First-principles data

a Sc$_2$InS$_4$(100) slab (space group Fd$\bar{3}$m) was studied in r2SCAN, where its specific surface energy equals 0.4 J/m^2.
Within r2SCAN, the (0001) surface of KZr2Ir3Pd2Al2SbAs (space group P3m1) is found to have a specific surface energy of 0.5 J/m^2.
The (20-21) surface of RuSi15C16 (space group P3m1) was studied in r2SCAN (remark: may be polar), where its specific surface energy equals 2.9 J/m^2.
a Cd$_2$P$_5$(211) slab (space group F$\bar{4}$3m) was studied in r2SCAN (remark: may be polar), where its specific surface energy equals 0.7 J/m^2.
The (111) surface of TiWFe4Al2 (space group P4/mmm) (no spin) was studied in r2SCAN, where its specific surface energy equals 3.6 J/m^2.
a Ra$_3$Sn$_2$Te$_6$(01$\bar{1}$5) slab (space group R$\bar{3}$c) was studied in r2SCAN, where its specific surface energy equals 0.3 J/m^2.
an ordered IrSb$_{1.5}$As$_{1.5}$(10$\bar{1}$1) slab (space group R$\bar{3}$) was studied in r2SCAN+rVV10, where its specific surface energy equals 1.3 J/m^2.
Within r2SCAN, a Na$_2$BeSiSe$_4$(111) slab (space group C2/c) is found to have a specific surface energy of 0.2 J/m^2.
Within r2SCAN+rVV10, the (2-1-11) surface of HgCd2F6 (space group P3112) is found to have a specific surface energy of 0.6 J/m^2.
Within r2SCAN, a Li$_2$SrBr$_4$(1$\bar{1}$1) slab (space group P$\bar{1}$) is found to have a specific surface energy of 0.1 J/m^2.
The (10-1) surface of Os2GeSi (space group P21) was studied in r2SCAN, where its specific surface energy equals 2.0 J/m^2.
a Bi$_2$B$_3$Br$_3$(211) slab (space group I4/mcm) was studied in r2SCAN+rVV10, where its specific surface energy equals 0.2 J/m^2.